First-principles data

Compound & Method & Remark & Result \\
\hline
amorphous BeSiO$_3$/GaN interface & r²SCAN with hybrid band edges & a learned potential made the glass & hole barrier 1.53 eV \\
P-4m2 AlGaAs2(100) [zincblende (110)] on Pm-3m Ca3BiN(110) & r²SCAN+rVV10 with HSE06 band edges & - & valence offset (film less substrate) -1.67 eV; conduction offset (film less substrate) -0.631 eV \\
I-42d MgGeAs2(100) on Pmc21 AlGaN2(010) [wurtzite (10-10)] & r²SCAN+rVV10 & - & work of separation 1.59 J/m²; shortest distance across 1.96 Å; interface dipole 0.652 eV \\
cubic LaAlO$_3$ (110)/cubic Y$_2$O$_3$ (110) & r²SCAN+rVV10 with HSE06 band edges & - & valence offset (film less substrate) -0.148 eV; conduction offset (film less substrate) -0.958 eV \\
tetragonal SnO (001) on orthorhombic NaAlF$_4$ (010) & r²SCAN+rVV10 & - & work of separation 0.183 J/m²; shortest distance across 3.44 Å; interface dipole 0.0704 eV \\
cubic CsHgF$_3$ (100) on cubic SrTiO$_3$ (100), lattice match 3 & r²SCAN+rVV10 & - & work of separation 1.20 J/m²; shortest distance across 1.98 Å; interface dipole -0.866 eV \\
fcc Pt (111) on L12 NbIr$_3$ (111) & r²SCAN+rVV10 & - & work of separation 5.14 J/m²; shortest distance across 2.73 Å; contact potential 0.533 eV \\
cubic Yb (111) on orthorhombic YF$_3$ (101) & r²SCAN+rVV10 & - & shortest distance across 2.35 Å; interface dipole 0.167 eV \\